Calculated properties

Q: What does r²SCAN give for O at the coincidence-site interface formed by joining Ir(111) to Ti(0001) (most strongly binding interstitial site, one solute atom every 1.02 nm², supercell of 16:13 surface cells, 13.9° in-plane rotation, 2.7% and 2.7% strain on the Ti side) (remark: not checked against measurements; an idealized interface, with no sites tried inside the Ti; the interface's composition is only metastable; a lower structure may exist; a lower, rearranged form isn't counted)?
A: The solute binding energy relative to a substitutional site in bulk Ir, negative if bound is -6.74 eV.

Task: estimate the r²SCAN result for sulfur segregated at the Ir(111)∥TiN(001) coincidence interface (on the most open Ir position, 1 solute per 1.02 nm², 16:11 surface-cell ratio, 4.3° in-plane rotation, TiN under 3.6% and 0.3% strain) (remark: not checked against measurements; an idealized interface, with no sites tried inside the TiN).
Answer: solute binding energy relative to a substitutional site in bulk Ir, negative if bound -0.94 eV

Q: What does r²SCAN give for Th solute atom at the Σ3 (112) symmetric tilt grain boundary about [1-10] in fcc Ir (Ir substitutional site, 1.4 Å off the boundary plane, 1 solute/0.72 nm²) (remark: this method missed its lab check)?
A: The solute binding energy relative to a substitutional site in bulk Ir, negative if bound is -0.58 eV.

Q: What does r²SCAN give for Si at the coincidence interface of Ir(111) with Ta-terminated WC-type TaN(0001) (substituting for Ir 1.3 Å from the interface plane, one solute atom per 1.02 nm², matched at 16:13 surface cells, rotated by 13.9°, TaN strained by 2.7% and 2.7%) (remark: not checked against measurements; an idealized interface, with no sites tried inside the TaN)?
A: The solute binding energy relative to a substitutional site in bulk Ir, negative if bound is -0.16 eV.